We ran DFT (r2SCAN) on FeCo₅Ga₄ [P4/mmm, tetragonal] and found that its formation enthalpy is -0.20 eV per atom. When HgZn₆O₇ [P2₁, monoclinic] is calculated with r2SCAN+rVV10, the formation enthalpy is -1.46 eV per atom.